Calculated properties

CaRhNi (space group Imma) by PET-OMat-S (machine-learned potential) (remark: without LO-TO splitting) → highest optical phonon frequency at Γ 247 cm-1
Cd2HgMgTe4 (space group Pmm2) by MACE-MPA-0 (machine-learned potential) → min. optical phonon freq. at Γ (imag. as negative) 25.80 cm-1